First-principles data

Formula; Symmetry; System; observed; Theory; Remark; net magnetic moment μ [μB per atom]
Fe; I4/mmm, No. 139; -; Fe (bct, I4/mmm): saturation moment per atom = 2.2 μB (40 K, 0.8 nm film on MgO(001), Au capped, polarised neutron reflection); LDA (VWN); -; 0.00
calcium ruthenium oxide CaRuO3; I4/mcm, No. 140; -; -; GGA-PBEsol; -; 0.07
manganese iron germanide MnFeGe; P6_3/mmc, No. 194; +1% biaxial strain in the (0001) plane; -; GGA-PBEsol; -; 0.93
NiAs2V2O8; P2_1/c, No. 14; -; -; r²SCAN; -; 0.00
Co2CCl2; P-3m1; -; -; HSEsol; -; 0.55
zinc iron nickel oxide ZnFeNiO4; Imma, No. 74; -1% biaxial strain in the (100) plane; -; GGA-PBE; -; 0.00
CdFe2O4; I41/amd; +2% biaxial strain in the (001) plane; -; HSE; -; 0.00
ruthenium tungsten oxide RuWO5; I4mm, No. 107; -; -; GGA-PBE; -; 0.16
Co-Cu-Ag compound Co2CuAg; P3m1, No. 156; -; -; GGA-PBEsol; -; 0.84
vanadium nitride VN; Fm-3m, No. 225; on the lattice of NbN; -; r²SCAN; -; 0.92
Ru-Ag compound RuAg; P4/mmm, No. 123; -; -; GGA-PBE; doubtful; 0.12
Fe-Co-Ni compound Fe3Co2Ni7; P-4m2, No. 115; -; -; revPBE; -; 1.33
VNbO4; P-4m2; -; -; GGA-PBEsol; -; 0.33
vanadium tin titanium selenide VSnTiSe6; P3m1, No. 156; -; -; rev-vdW-DF2; -; 0.12
La-Fe-Zn compound LaFeZn2; P4/mmm, No. 123; -; -; WC; not the ground state; 0.53
titanium vanadium oxide TiVO4; Imm2, No. 44; -; -; r2SCAN+D3(BJ)-ATM; -; 0.17
lithium manganese fluoride Li2MnF4; Cmmm, No. 65; +2% biaxial strain in the (001) plane; -; PBE+U; -; 0.71
Ag2TlCrF6; P4/mnc; -; -; PBE+U; -; 0.30
Mn2STe; P2_1/m, No. 11; -2.4% uniaxial strain along [001], other dimensions held; -; GGA-PBE; -; 0.00
mawbyite (H2PbFe2As2O10); -; spins alternating (110) planes; -; r²SCAN; -; 0.00
vanadium platinum selenide VPtSe4; C2/m, No. 12; -; -; RPBE; -; 0.21
Fe-Co-Mn-Ni compound FeCoMnNi; Pmmm, No. 47; on the lattice of FeCoPtNi; unstrained FeCoMnNi (fcc, Fm-3m): saturation moment per atom = 0.19 μB (as-cast, not at 0 K); GGA-PBEsol; doubtful; 1.97
iron tantalum oxide FeTaO4; C2/m, No. 12; -; -; GGA-PBEsol; -; 0.83
vanadium tin sulfide VSn2S6; P-3m1, No. 164; -; -; LDA (VWN); -; 0.11